Simulation summary

amorphous Al2O3 with 7.2 OH/nm², reaction O-[C3H9Si]* + Mo(MeCp)(CO)2(NO) → O-Mo(CO)2(NO)* + [C3H9Si]MeCp (Mo(MeCp)(CO)2(NO) = dicarbonyl(methylcyclopentadienyl)(nitrosyl)molybdenum) at a full inhibitor layer of (dimethylamino)trimethylsilane (bound by SiMe3(NMe2) + H* → SiC3H9* + C2H7N; 2.7 per nm²), slab cell with a surface area of 1.11 nm² by r²SCAN+rVV10 (remark: not checked against measurements; one patch of a glass that a learned potential made; the slab has a lower form) -> TS energy relative to separated reactants 2.48 eV, ΔE‡ (from the adsorbed state) 3.24 eV, reaction energy from the separated reactants to the adsorbed products 1.45 eV, reaction energy from the separated reactants to the separated products 2.39 eV
pristine Cu(111), reaction Hf(OtBu)4 → Hf(OtBu)3* + OtBu* (Hf(OtBu)4 = tetrakis(tert-butoxo)hafnium) at a full inhibitor layer of pyridine (bound by pyridine → C5H4N* + ½ H2; 4.7 per nm²), slab cell with a surface area of 1.48 nm² by optB88-vdW//r²SCAN+rVV10 (remark: not checked against measurements; a surface atom is drawn up, over an unknown barrier; from a constrained structure, not a true saddle) -> TS energy relative to separated reactants 2.79 eV, ΔE‡ (from the adsorbed state) 3.96 eV, ΔETS, inhibited minus uninhibited surface, each at its best site 3.55 eV
bare TiN(100) surface, reaction Ru(tmm)(CO)3 → Ru(tmm)(CO)2* + CO* (Ru(tmm)(CO)3 = tricarbonyl(trimethylenemethane)ruthenium) at a full inhibitor layer of pivalic acid (bound by tBuCOOH → C5H9O2* + ½ H2; 3.9 per nm²), less one molecule per cell,, slab cell with a surface area of 1.78 nm² by optB88-vdW//r²SCAN+rVV10 (remark: not checked against measurements; from a constrained structure, not a true saddle) -> TS energy relative to separated reactants 1.90 eV, ΔE‡ (from the adsorbed state) 2.48 eV, ΔETS, inhibited minus uninhibited surface, each at its best site 2.47 eV
GeO2 in non-crystalline form, reaction Ge-O + H2 → Ge-H + H-O of one molecule with one Ge-O bond, averaged over 3 representative bonds by PBE0-D3(BJ) on r²SCAN+rVV10 geometries (remark: barely checked against measurements; a learned potential made the glass; probably about 0.2 eV too low, to judge by coupled cluster on molecules; reducing the cations instead may be far more favourable) -> reaction barrier measured from the free molecule and the empty glass 2.09 eV, barrier to reaction from the molecule's energetically most favourable state beside the bond 2.19 eV